Simulation summary

## Pd₂Se₂TeS (P2₁)
PET-OMAD-S (machine-learned potential) results
formation energy: -0.27 eV per atom

## Ca₃Hf₃Sn₂C₂ (P-4m2)
SCAN results
remark: doubtful: it includes the strain energy of another functional's geometry
formation energy: -0.40 eV per atom

## Zr₂Sn₂S₅Se₃ (Pm), two-dimensional crystal, 1-layer-thick film
LDA results
remark: doubtful: it includes the strain energy of another functional's geometry
formation energy: -0.87 eV per atom

## Ga3AlIn2N6 (P31m)
optB88-vdW results
remark: doubtful: it includes the strain energy of another functional's geometry
formation energy: -0.66 eV per atom

## palladium ditelluride (Pa-3)
r²SCAN results
formation energy: -0.30 eV per atom
experiment: PdTe2 (P-3m1): formation enthalpy = -75.75 kJ/mol (298.15 K, solution calorimetry)

## 6R-lead(II) iodide, two-dimensional crystal, 1-layer-thick film
PBE+D3(BJ) results
formation energy: -0.87 eV per atom

## antimony(III) oxide (P2₁/c)
PBE+D3 results
remark: doubtful: it includes the strain energy of another functional's geometry
formation energy: -1.36 eV per atom
experiment: Sb2O3 (phase not stated): formation enthalpy = -169.9 kcal/mol (298 K)

## Ti2SeS2Te (P3m1)
MACE-MPA-0 (machine-learned potential) results
remark: doubtful: it includes the strain energy of another functional's geometry
formation energy: -0.99 eV per atom

## Ga₆Te₄SeS, two-dimensional crystal
GGA-PBEsol results
formation energy: -0.38 eV per atom

## Ta₄NbMoC₆ (Cm)
LDA results
formation energy: -0.52 eV per atom

## MgAu2PbSn2 (R3m)
PET-MAD-S 1.6 (machine-learned potential) results
formation energy: -0.26 eV per atom

## B1 germanium carbide
MACE-MPA-0 (machine-learned potential) results
formation energy: 1.21 eV per atom

## Ba4TiNbSn2O12 (I4/mmm)
MACE-MPA-0 (machine-learned potential) results
formation energy: -2.73 eV per atom

## AgCuAl (Imm2)
PET-OMat-S (machine-learned potential) results
formation energy: -0.11 eV per atom

## Al₁₂P₁₀SbAs (Amm2)
r²SCAN+rVV10 results
remark: doubtful: it includes the strain energy of another functional's geometry
formation energy: -0.65 eV per atom

## platinum digermanide (Pnnm)
GGA-PBEsol results
formation energy: -0.39 eV per atom

## IrCo2 (P-3m1)
GGA-PBE results
formation energy: 0.07 eV per atom

## ordered Mg₀.₅Zn₀.₅Te (R3m)
GGA-PBEsol results
formation energy: -0.59 eV per atom

## TiPdSi2 (P21/m)
PET-MAD-S 1.6 (machine-learned potential) results
formation energy: -0.46 eV per atom

## Pb₂HfTiO₆ (P4/mmm)
GGA-PBE results
formation energy: -2.42 eV per atom

## Ti2HfCN2 (P-3m1)
optB88-vdW results
remark: doubtful: it includes the strain energy of another functional's geometry
formation energy: -1.81 eV per atom

## magnesium metasilicate (C2/m)
WC results
formation energy: -2.71 eV per atom
experiment: MgSiO3 (α1): formation enthalpy = -3.2107 eV/atom (298 K)

## HfSnS₄ (C2/m)
PBE+D3(BJ) results
formation energy: -1.07 eV per atom

## Nb₂CN (P3m1)
PET-MAD-S 1.6 (machine-learned potential) results
formation energy: -0.53 eV per atom

## KNaBaSnO₄ (P-1)
LAK results
remark: doubtful: it includes the strain energy of another functional's geometry
formation energy: -2.01 eV per atom

## Ga5P2As3 (R3m)
PET-OMat-S (machine-learned potential) results
formation energy: -0.36 eV per atom

## RhNiAl2 (P4/mmm)
GGA-PBEsol results
formation energy: -0.87 eV per atom

## wurtzite aluminum nitride (P6₃mc)
PET-MAD-S 1.6 (machine-learned potential) results
formation energy: -1.65 eV per atom
experiment: formation enthalpy = -318 kJ/mol (298.15 K)

## ordered Sc₀.₅Ga₀.₅N (R-3m)
GGA-PBEsol results
formation energy: -1.10 eV per atom

## alpha-GeSe (Pnma)
PET-OMAD-S (machine-learned potential) results
remark: doubtful: it includes the strain energy of another functional's geometry
formation energy: -0.22 eV per atom
experiment: formation enthalpy = -50.3 kJ/mol (298.15 K, fluorine combustion calorimetry)

## Al₂CS (R3m)
PET-MAD-S 1.6+D3(BJ) (machine-learned potential) results
formation energy: -0.63 eV per atom

## CdMgZn₂Se₂Te₂ (Cmm2)
GGA-PBE results
formation energy: -0.66 eV per atom